DFT results

ferroelectric orthorhombic HfO2, yttrium at the hafnium position, total spin moment of 1 μB in the 0 charge state and 0 μB in the -1 charge state
functional: DD-r2SCAN
remark: the same atoms are lower as another defect; such values missed their lab check
vertical emission energy for recombination of a conduction band electron with the defect in charge state 0: 4.52 eV
vertical valence-band-to-defect transition energy, initial charge 0: 2.36 eV